DFT results

At the DFT-PBE level, CoNiSi2 (space group Pmc2_1, No. 26) ((001) plane strained biaxially by -1.6%) shows a DOS within ~0.2 eV of E_F of 0.352 states/eV per atom.

According to vdW-DF, Sn2SSeTe2 (space group P3m1) has a DOS within ~0.2 eV of E_F of 0.448 states/eV per atom.

According to DFT (LDA), CuTiPSb (space group P3m1, No. 156) (at 2 gigapascals) has a DOS within ~0.2 eV of E_F of 0.400 states/eV per atom and an average Fermi velocity of 5.542 10⁵ m/s.

According to DFT-PBEsol, SrHfZn4Sb4 (space group P2/m) has a DOS within ~0.2 eV of E_F of 0.387 states/eV per atom.

At the PW91 level, Co2AlSi2 (space group P-3m1, No. 164) shows a DOS within ~0.2 eV of E_F of 0.301 states/eV per atom.

At the AM05 level, Ni4AgCuIn2 (space group Pm, No. 6) shows a DOS within ~0.2 eV of E_F of 0.521 states/eV per atom.

At the DFT-PBEsol level, GaSbSe3 (space group R3m, No. 160) (at 8 gigapascals) shows a DOS within ~0.2 eV of E_F of 0.499 states/eV per atom.

According to DFT-PBE, L12 TiCo3 has a DOS within ~0.2 eV of E_F of 1.090 states/eV per atom, an average Fermi velocity of 2.467 10⁵ m/s, a spin polarization near the Fermi level of -73.83 % and a highest spin magnetic moment among all atomic sites of 1.125 μ_B.

According to DFT-PBEsol, MnFeAgGe (space group F-43m, No. 216) has a DOS within ~0.2 eV of E_F of 0.585 states/eV per atom, an average Fermi velocity of 4.389 10⁵ m/s, a spin polarization near the Fermi level of -7.43 % and a highest spin magnetic moment among all atomic sites of 3.225 μ_B.

At the DFT-PBE level, Ge2SeCTe5 (space group P3m1, No. 156) (remark: doubtful: the average over energy may be far from the value at the Fermi level itself, and can even change the other way) shows a DOS within ~0.2 eV of E_F of 0.189 states/eV per atom.

At the RPBE level, CuIn2 (space group P-3m1, No. 164) (at 4 gigapascals) shows a DOS within ~0.2 eV of E_F of 0.331 states/eV per atom and an average Fermi velocity of 10.86 10⁵ m/s.

At the DFT (LDA) level, Fe2P-type Pt2Ge (+0.75% [1-100] uniaxial strain) shows a DOS within ~0.2 eV of E_F of 0.227 states/eV per atom.

According to DFT-PBEsol, BiFeO3 (space group R3m, No. 160) (at 2.5 gigapascals) (remark: doubtful) has a DOS within ~0.2 eV of E_F of 0.584 states/eV per atom and a highest spin magnetic moment among all atomic sites of 2.395 μ_B. Experiment gives BiFeO3 (perovskite, R3c) at ambient pressure an ordered moment of 3.7 μB (for Fe, neutron diffraction).

At the PBE+rVV10L level, Ru shows a DOS within ~0.2 eV of E_F of 0.798 states/eV per atom and an average Fermi velocity of 6.754 10⁵ m/s.

At the DFT-r2SCAN level, GaBi5 (space group P-62m, No. 189) (remark: doubtful) shows a DOS within ~0.2 eV of E_F of 0.539 states/eV per atom.

According to LDA+U, Ba2FeNbO6 (space group P4/mmm, No. 123) ((001) plane strained biaxially by +3%) (remark: not the ground state) has a DOS within ~0.2 eV of E_F of 0.049 states/eV per atom, a spin polarization near the Fermi level of 49.91 %, a highest spin magnetic moment among all atomic sites of 4.238 μ_B, an E_strained − E_unstrained of 23.52 meV/atom and a mean in-plane normal stress in the tension-positive convention of 9.347 GPa.